DFT results

formula & symmetry & system & functional & remark & result \\
\hline
ZnAgY$_4$ & P4/mmm, no. 123 & neutral point defect V$_{\mathrm{Y}}$ (next to 4 Zn), 24-atom cell & DFT (r2SCAN) & - & average outward displacement of the defect's nearest neighbors -0.014 Å; displacement d$_{max}$ of the most displaced host atom 0.242 Å \\
CdZn$_2$Be$_2$SSe$_4$ & Imm2, no. 44 & - & hybrid DFT (HSE06) & - & mean nearest-neighbour (NN) distance of zinc for a coordination number of 4 2.425 Å \\
ordered PbS$_{0.25}$Se$_{0.5}$Te$_{0.25}$ & P2/m, no. 10 & neutral point defect Te$_{\mathrm{Pb}}$ (next to 1 S, 3 Se and 2 Te), 32-atom cell & DD-r2SCANH & doubtful: the cells may differ in a second way, such as a distortion that only some of them made, so their differences needn't come from the stated change & theoretical largest energy gap near the Fermi level 0.530 eV; theoretical E$_{LUMO}$ − E$_{HOMO}$ 0.530 eV \\
ordered WS$_{0.5}$Se$_{0.5}$Te & P3m1, no. 156 & neutral point defect V$_{\mathrm{W}}$ (next to 3 S and 3 Se), 24-atom cell & DFT (r2SCAN) & doubtful: the moment doesn't fit the electron count, so bands are partly filled on this k-mesh & theoretical E$_{LUMO}$ − E$_{HOMO}$ 0.000 eV \\
AgZnPS2O2 & C2 & - & SevenNet-l3i5 (machine-learned potential) & - & formation energy from the elements -0.99 eV per atom \\
Ta$_2$Cr$_2$C$_3$ & C2/m, no. 12 & (001) slab, 9.7 Å film & DFT (r2SCAN) & doubtful & work function 4.14 eV \\
CuSr$_2$O$_2$Cl$_2$ & I4/mmm, no. 139 & - & DFT (r2SCAN) & - & near-Fermi-level density of states (DOS, window half-width ≈ 0.4 eV) 0.125 states/eV per atom \\
CoCrLiIO$_6$ & R3, no. 146 & - & MACE-MPA-0 (machine-learned potential) & doubtful: it relaxed to a cell whose proportions differ from the given one's by over 8% & elastic tensor component C$_{44}$ 20.46 GPa; highest Γ-point phonon frequency of the simulation cell 561.2 cm^-1; excess enthalpy over a mechanical mixture of R3 LiCo$_2$IO$_6$ and R3 LiCr$_2$IO$_6$ 7.429 meV/atom; VRH Poisson's ratio 0.317; polycrystalline longitudinal sound velocity 5.275 km/s; shear sound speed (polycrystalline) 2.731 km/s \\
BiTlLiCs & R3m, no. 160 & point defect Sb$_{\mathrm{Bi}}$, 1 in 8 & evGW0@r2SCAN & - & theoretical largest energy gap near the Fermi level 0.753 eV; theoretical E$_{LUMO}$ − E$_{HOMO}$ 0.753 eV \\
Cd3Ga2GeO8 & Cm & neutral O vacancy (site 5 of 8), 28-atom cell, from the pure elements & DFT (r2SCAN) & - & E$_f$ 3.02 eV \\
CuYS$_2$ & P2$_1$/c, no. 14 & - & hybrid DFT (HSE06) & - & theoretical largest energy gap near the Fermi level 2.256 eV; theoretical E$_{LUMO}$ − E$_{HOMO}$ 2.256 eV \\
gamma-Ta$_2$Ba$_4$O$_9$ & P6$_3$/m, no. 176 & point defect Sn$_{\mathrm{Ta}}$, 1 in 4 & optB86b-vdW & - & net μ$_{spin}$ per cell 1.001 Bohr magnetons; maximum local spin moment 0.154 Bohr magnetons \\